Within transition-state theory on HSE06-D3(BJ)//r2SCAN+rVV10, the reaction O-AlMe(OiPr)* + O → O-Al(OiPr)(CH2)* + OH (hydrogen abstraction by a radical; following O-H* + AlMe2(OiPr) → O-AlMe(OiPr)* + CH4; the grafted Al is bonded to one O and one OH of the surface) on silanol-terminated SiO₂(101) in the α-cristobalite structure, α_OH = 4.9 OH/nm² (single silanols only) (cell cross-section 1.63 nm² parallel to the surface) (remark: not checked against measurements; a lower path may exist) is found to have a base-10 logarithm of the per-site rate (s⁻¹, per free site) of barrier crossing from the gas at 1 Torr and 100 °C of 4.4, a base-10 logarithm of the per-site rate (s⁻¹, per free site) of barrier crossing from the gas at 1 Torr and 200 °C of 4.4, a base-10 logarithm of the per-site rate (s⁻¹, per free site) of barrier crossing from the gas at 1 Torr and 300 °C of 4.4 and a base-10 logarithm of the per-site rate (s⁻¹, per free site) of barrier crossing from the gas at 1 Torr and 400 °C of 4.5.
SiHCl₃ on Si(100)-(2×1) bearing an OH–H pair on every dimer in the same-side (non-alternating) arrangement along the row (coverage 0.85 per nm², reacted: split into SiOH2Cl2 (with OH from the surface, unbound) and Cl (on Si), 1 Si-Cl bond opened) was studied in HSE06-D3//r2SCAN+rVV10 (remark: not checked against measurements; other products may be lower), where its reactive adsorption energy from the gas (negative if exothermic) equals -0.97 eV.
The reaction Mo(CO)6 → Mo(CO)5* + CO* at a full inhibitor layer of CF3COOH (bound by CF3COOH → C2OF3* + O* + ½ H2; 3.4 per nm²) on clean W(110) (cell footprint 1.48 nm²) was studied in rev-vdW-DF2//r2SCAN+rVV10 (remark: not checked against measurements; the inhibitors move aside, over an unknown barrier), where its E(adsorbed products) − E(separated reactants) equals -0.16 eV.
Within r2SCAN on r2SCAN+rVV10 geometries, the reaction Si-N + HCl → Si-Cl + H-N of one molecule with one Si-N bond in hydrogenated amorphous silicon carbonitride (SiCN:H) with 39% H (modelled as Si36N22C28H54) (at one 1.77 Å bond picked for a low transition state, with the attacked Si bonded to 1 H, 1 N and 2 C, and the leaving N to 1 H and 2 Si at angles of 114° and 121° to the bond) (remark: barely checked against measurements; the glass is a bond-switching model; probably about 0.2 eV too low, to judge by coupled cluster on molecules; the highest of 2 saddles; a higher saddle may lie on the way) is found to have an E(TS) − E(free molecule) − E(empty glass) of 0.08 eV and an E_TS − E(lowest state of the molecule beside the bond) of 0.26 eV.
the gas-phase reaction e + MgClI → MgI + Cl⁺ + 2e was studied in CCSD(T)//ωB97X-D3(BJ) (remark: not checked against measurements), where its reaction threshold energy from thermochemistry at 0 K equals 17.61 eV.
An In atom (neighbours O at 2.06, 2.09, 2.12, 2.15 and 2.17 Å; nearest metal In at 3.23 Å; 3.88 Å from the defect) at interstitial H (charge +1; as a hydroxyl; nearest metals Ga at 2.4 Å, In at 2.6 Å, In at 2.9 Å, In at 3.1 Å and In at 3.3 Å) in In-Ga-Zn oxide (amorphous, 10:1:1 metal atomic ratio) was studied in HSE06 ΔSCF on r2SCAN geometries (remark: not checked against measurements; a learned potential made the glass; includes a lasting rearrangement of the glass; without the cell's charged background, about 0.2 eV higher per unit of positive charge), where its In 3d binding energy relative to the average for indium in the defect-free film equals 0.18 eV.
an O dangling bond (backed by three Hf) near the interface of amorphous HfO2 on monolayer MoS2 (2.0 Å into the amorphous HfO2 from interface 1) was studied in r2SCAN+rVV10 (remark: one site in one model; the glass itself may hold the carrier; the carrier is trapped on other atoms nearby; the same calculation in HSE06 missed its lab check), where its energy separation from the monolayer MoS₂ VBM up to the (0/-1) transition level equals 0.04 eV.
Within HSE06 on r2SCAN geometries, a Zn atom (neighbours O at 1.88, 1.93, 1.98 and 2.07 Å; nearest metal Zn at 2.74 Å; 4.34 Å from the defect) at interstitial H (charge 0; as H on metal; nearest metals Zn at 1.7 Å, Zn at 2.0 Å, Zn at 2.5 Å, In at 2.6 Å and Zn at 3.0 Å) in amorphous In-Ga-Zn oxide (In:Ga:Zn = 5:1:6) (remark: a learned potential made the glass; the structure isn't a minimum in HSE06; the isotropic part lacks core polarization; this form is never the stable one in HSE06) is found to have an isotropic part of the ⁶⁷Zn hyperfine interaction of -11.5 MHz, a ⁶⁷Zn hyperfine principal value (smallest in magnitude) of -7.1 MHz, a ⁶⁷Zn hyperfine principal value (intermediate in magnitude) of -12.8 MHz and a ⁶⁷Zn hyperfine tensor eigenvalue of greatest magnitude of -14.5 MHz.
The reaction MoCl5 → MoCl4* + Cl* at a full inhibitor layer of aniline (bound by aniline + OH* → C6H6N* + H2O; 4.2 per nm²) on OH-terminated amorphous HfO₂ (6.7 OH nm⁻²) (surface cell area 1.19 nm², p = 10 Pa) was studied in transition-state theory on r2SCAN+rVV10 (remark: not checked against measurements; an unconfirmed saddle; one patch of a glass that a learned potential made; the adsorbed precursor is ionized, so this holds only at about one per cell; with estimated vibrations), where its log10 of the forward prefactor in s⁻¹ at 400 °C, with the adsorbed state as the initial state equals 10.7 and its log10 of the rate constant from the adsorbed state in s⁻¹ at 400 °C equals -2.0.
Within PBE0-D3(BJ)//ωB97X-D3(BJ), SbF₂⁻ formation by electron attachment to gas-phase SbF₂Br with loss of a neutral bromine atom (remark: not checked against measurements) is found to have a reaction threshold energy from thermochemistry at 0 K of 1.72 eV.
Within r2SCAN, a Ga atom (bonded to 4 O; 3.81 Å from the defect) at an O vacancy holding one H (charge -1; as H on metal; the missing O was bonded to 1 In, 1 Ga and 1 Zn; nearest metals Zn at 1.5 Å, Ga at 1.9 Å, In at 2.2 Å, Zn at 2.7 Å and In at 3.1 Å) in amorphous InGaZnO4 of low density (5.24 g/cm³) (remark: not checked against measurements; a learned potential made the glass; metals trap two of the electrons, and in HSE06 such forms are almost never as stable as charge +1; without the cell's charged background, about 0.2 eV higher per unit of positive charge; with the core hole its sign may differ) is found to have a Ga 1s binding energy shift in the initial-state approximation, relative to the Ga mean in the pristine film of -0.27 eV and a ΔE_B(Ga 1s, initial state) with respect to the same site in the defect-free cell of -0.35 eV.
Within r2SCAN+rVV10, initially bare α-MoO3(010), after replacing 3.1 O per nm² by 2 F each (1.29 nm² cell) (remark: a rebuilt layer, which a real surface needn't reach; from a provisional projection; the slab may be too thin) is found to have a pre-modification mean ICOHP of the back bonds to O that survive, at surface Mo that becomes bonded to 1 added F of -5.71 eV and a post-modification mean ICOHP of surviving back bonds to O at surface Mo bonded to 1 added F of -5.95 eV.
the gas-phase electron-impact dissociative ionization e + RhH(CO)₄ → RhH(CO)₃⁺ + CO + 2e was studied in PBE0-D3(BJ)//ωB97X-D3(BJ) (remark: not checked against measurements), where its reaction threshold energy from thermochemistry at 0 K equals 9.28 eV.
WH₂⁻ formation by electron attachment to gas-phase WH₂F with loss of a neutral fluorine atom was studied in PBE0-D3(BJ)//ωB97X-D3(BJ) (remark: not checked against measurements), where its reaction threshold energy from thermochemistry at 0 K equals 4.92 eV.
ScAuGe (P63mc) (r2SCAN structure) was studied in LAK + Boltzmann transport with a constant mean free path (remark: not checked against measurements), where its transverse Lorentz-force magnetoresistance Δρ/ρ (mean over three axes, B × MFP = 100 T nm) equals 1.3 %, its transverse Lorentz-force magnetoresistance Δρ/ρ (mean over three axes, B × MFP = 1000 T nm) equals 69 %, its three-axis-averaged longitudinal orbital magnetoresistance at Bλ = 100 T·nm equals 0.21 % and its three-axis-averaged longitudinal orbital magnetoresistance at Bλ = 1000 T·nm equals 6.2 %.
the AlF₃···SiCl₃ pre-reaction complex for gas-phase abstraction leading to AlF₂ + SiCl₃F (multiplicity = 2) was studied in r2SCAN-D4//ωB97X-D3(BJ) (remark: not checked against measurements), where its H − H(separated reactants) at 298 K equals -55.7 kJ mol⁻¹.